DFT results

With GGA-PBEsol, we obtain for Cl substituting for S in PtS (P42/mmc) (1 in 16) a substitutional energy of 1.67 eV. Calculations on a substitutional Sb impurity at the Te site (Sb_Te) in Hf2SSe2Te (P3m1) (1 in 4) with r²SCAN (remark: doubtful: it includes the strain energy of another functional's geometry) yield a substitutional energy of 1.49 eV. With GGA-PBEsol, we obtain for a substitutional Hf impurity at the Y site (Hf_Y) in YRh3B (R-3m) (1 in 7) a substitutional energy of -0.38 eV. Calculations on a substitutional Te impurity at the As site (Te_As) in ordered InAs0.5Sb0.5 (P-4m2) (1 in 8) with r²SCAN yield a substitutional energy of 0.29 eV. Calculations on a substitutional Ga impurity at the Si site (Ga_Si) (site 2 of 2) in 4H-silicon carbide (P6_3mc) (1 in 16) with GGA-PBEsol yield a substitutional energy of 2.69 eV. Calculations on a substitutional S impurity at the N site (S_N) (4-fold site) in CdSiN2 (R3m) (1 in 14) with DFT-LDA (remark: doubtful: it includes the strain energy of another functional's geometry) yield a substitutional energy of 1.56 eV. Calculations on Sb substituting for Hg in HgBa2CuO4 (P4/mmm) (1 in 4) with GGA-PBEsol (remark: doubtful: it includes the strain energy of another functional's geometry) yield a substitutional energy of -0.37 eV. With r2SCAN+rVV10, we obtain for Cl substituting for S (next to 3 Re) in SnReS4 (P-6m2) (1 in 16) (remark: doubtful: it includes the strain energy of another functional's geometry) a substitutional energy of 1.06 eV.